Compound, System, Method, Remark, Result
a shorted capacitor of polar (Pca21) Hf0.5Zr0.5O2 (001) between O-ended RuO2(100) electrodes, "8 cation planes thick, ordered alloy, rutile RuO2 strained to fit the film, abrupt single-domain model, polarization counted from cubic fluorite, with 1/2 H added for each outermost cation at its top interface, at the bottom electrode", LDA on r²SCAN+rVV10 geometries, the same calculation in r2SCAN+rVV10 missed its lab check; an electrode reconstructed; sensitive to spin; includes any change in the interface's bonding, ΔΦB for electrons (P away from electrode − P toward electrode) 1.46 eV
"shorted parallel-plate capacitor made of (0001)-oriented WZ Zn0.67Mg0.33O and (001)-oriented, aluminum-terminated RuAl electrodes", "8 cation planes thick, ordered alloy with zigzag chains of the rarer cation, CsCl-type RuAl strained to fit the film, abrupt single-domain model", PBEsol with a finer k-mesh on r²SCAN+rVV10 geometries, "the same calculation in r2SCAN+rVV10 missed its lab check; the electrode is strained by up to 5.9%; sensitive to the k-mesh; carriers spilled into the film in r2SCAN+rVV10, so barriers and fields reflect a pinned band edge, not the interface; includes any change in the interface's bonding", ΔΦB for electrons (P away from electrode − P toward electrode) 0.34 eV
shorted capacitor of polar (Pca21) ZrO2 (001) on Ti-ended TiN(111) and under Mo(110), "8 cation planes thick, rock-salt TiN and bcc Mo strained to fit the film, abrupt single-domain model, polarization counted from cubic fluorite, at the bottom electrode", r²SCAN+rVV10, "this method missed its lab check; a band edge is near the Fermi level in r2SCAN+rVV10, so carriers may spill into the film; electrons in the film probably pin an interface's barrier; includes any change in the interface's bonding", ΔΦB for electrons (P away from electrode − P toward electrode) 0.65 eV
short-circuited Mo(110)/ZrO2(001)/Mo(110) capacitor with a polar Pca2_1 film, "8 cation planes thick, bcc Mo strained to fit the film, abrupt single-domain model, polarization counted from cubic fluorite, with 1 O added for each outermost cation at its top interface, at the top electrode", TASK on r²SCAN+rVV10 geometries, the same calculation in r2SCAN+rVV10 missed its lab check; includes any change in the interface's bonding, ΔΦB for electrons (P away from electrode − P toward electrode) 0.37 eV
wurtzite Ga0.67Sc0.33N(0001) capacitor with Re(0001) electrodes under short-circuit boundary conditions, "8 cation planes thick, ordered alloy with zigzag chains of the rarer cation, hcp Re strained to fit the film, single domain", LDA on r²SCAN+rVV10 geometries, the same calculation in r2SCAN+rVV10 missed its lab check; an interface reacted; includes any change in the interface's bonding, ΔΦB for electrons (P away from electrode − P toward electrode) -0.11 eV
short-circuited RuAl(110)/Hf0.5Zr0.5O2(001)/RuAl(110) capacitor with a ferroelectric Pca2_1 film, "8 cation planes thick, ordered alloy, CsCl-type RuAl strained to fit the film, abrupt single-domain model, polarization counted from cubic fluorite, with 1/2 F added for each outermost cation at its top interface, at the top electrode", r²SCAN+rVV10, this method missed its lab check; includes any change in the interface's bonding, ΔΦB for electrons (P away from electrode − P toward electrode) -0.65 eV; eff. screening length -0.049 Å
"short-circuited metal-insulator-metal stack (metal: Pt(111), insulator: wurtzite AlN(0001))", "8 cation planes thick, fcc Pt strained to fit the film, single domain, with 1/3 F added for each outermost cation at its top interface, at the bottom electrode", TASK on r²SCAN+rVV10 geometries, the same calculation in r2SCAN+rVV10 missed its lab check; an electrode reconstructed; an interface reacted; includes any change in the interface's bonding, ΔΦB for electrons (P away from electrode − P toward electrode) -0.10 eV
"MFM capacitor at V = 0 (film: Pca21 ZrO2 (001), both electrodes: TiN (111) with Ti termination)", "8 cation planes thick, rock-salt TiN strained to fit the film, abrupt single-domain model, polarization counted from cubic fluorite, with 1/2 O removed and 1/2 N added for each outermost cation at its top interface, at the top electrode", PBEsol with a finer k-mesh on r²SCAN+rVV10 geometries, "the same calculation in r2SCAN+rVV10 missed its lab check; a band edge is near the Fermi level in r2SCAN+rVV10, so carriers may spill into the film; electrons in the film probably pin an interface's barrier; includes any change in the interface's bonding", ΔΦB for electrons (P away from electrode − P toward electrode) 0.63 eV
SrVO3(001)/Pca2_1-ZrO2(001)/SrVO3(001) heterostructure in short circuit with SrO electrode termination at both interfaces, "8 cation planes thick, cubic perovskite SrVO3 strained to fit the film, abrupt single-domain model, polarization counted from cubic fluorite", PBEsol with a finer k-mesh on r²SCAN+rVV10 geometries, the same calculation in r2SCAN+rVV10 missed its lab check; the electrode is strained by up to 6.3%; sensitive to spin; includes any change in the interface's bonding, ΔΦB for electrons (P away from electrode − P toward electrode) -0.59 eV
short-circuited Ru(0001)/ZrO2(111)/Ru(0001) capacitor with a polar Pca2_1 film, "6 cation planes thick, hcp Ru strained to fit the film, abrupt single-domain model, polarization counted from cubic fluorite, with 1/2 O removed and 1/2 F added for each outermost cation at its top interface, at the top electrode", RPBE on r²SCAN+rVV10 geometries, the same calculation in r2SCAN+rVV10 missed its lab check; includes any change in the interface's bonding, ΔΦB for electrons (P away from electrode − P toward electrode) -0.31 eV
"MFM capacitor at V = 0 (film: Pca21 Hf0.5Zr0.5O2 (001), both electrodes: TiN (111) with Ti termination)", "8 cation planes thick, ordered alloy, rock-salt TiN strained to fit the film, abrupt single-domain model, polarization counted from cubic fluorite, with Ta in place of the metal of the electrode's first plane at its top interface, at the bottom electrode", PBEsol with a finer k-mesh on r²SCAN+rVV10 geometries, the same calculation in r2SCAN+rVV10 missed its lab check; includes any change in the interface's bonding, ΔΦB for electrons (P away from electrode − P toward electrode) 0.47 eV
a shorted capacitor of wurtzite GaN (0001) between MoO2-ended SrMoO3(001) electrodes, "8 cation planes thick, cubic perovskite SrMoO3 strained to fit the film, abrupt single-domain model", LDA on r²SCAN+rVV10 geometries, "the same calculation in r2SCAN+rVV10 missed its lab check; a band edge is near the Fermi level in r2SCAN+rVV10, so carriers may spill into the film; includes any change in the interface's bonding", ΔΦB for electrons (P away from electrode − P toward electrode) 1.09 eV
short-circuited Mo(110)/Hf0.5Zr0.5O2(001)/Mo(110) capacitor with a polar Pca2_1 film, "8 cation planes thick, ordered alloy, bcc Mo strained to fit the film, abrupt single-domain model, polarization counted from cubic fluorite, with Al in place of all the outermost cations and 1/2 O removed for each outermost cation at its top interface, at the bottom electrode", TASK on r²SCAN+rVV10 geometries, the same calculation in r2SCAN+rVV10 missed its lab check; includes any change in the interface's bonding, ΔΦB for electrons (P away from electrode − P toward electrode) -0.04 eV
metal-ferroelectric-metal stack of (111)-oriented Pca2_1 Hf0.5Zr0.5O2 and Rh(111) electrodes at zero bias, "10 cation planes thick, ordered alloy, fcc Rh strained to fit the film, abrupt single-domain model, polarization counted from cubic fluorite", PBEsol with a finer k-mesh on r²SCAN+rVV10 geometries, the same calculation in r2SCAN+rVV10 missed its lab check; includes any change in the interface's bonding, ΔΦB for electrons (P away from electrode − P toward electrode) -0.09 eV
SrVO3(001)/Pca2_1-HfO2(001)/SrVO3(001) heterostructure in short circuit with VO2 electrode termination at both interfaces, "8 cation planes thick, cubic perovskite SrVO3 strained to fit the film, abrupt single-domain model, polarization counted from cubic fluorite", PBEsol with a finer k-mesh on r²SCAN+rVV10 geometries, the same calculation in r2SCAN+rVV10 missed its lab check; the electrode is strained by up to 7.2%; an electrode reconstructed; sensitive to spin; includes any change in the interface's bonding, ΔΦB for electrons (P away from electrode − P toward electrode) -0.82 eV
"MFM capacitor at V = 0 (film: Pca21 HfO2 (001), both electrodes: TiN (111) with Ti termination)", "8 cation planes thick, rock-salt TiN strained to fit the film, abrupt single-domain model, polarization counted from cubic fluorite, with 1 O added for each outermost cation at its top interface, at the top electrode", PBEsol on r²SCAN+rVV10 geometries, the same calculation in r2SCAN+rVV10 missed its lab check; includes any change in the interface's bonding, ΔΦB for electrons (P away from electrode − P toward electrode) 0.61 eV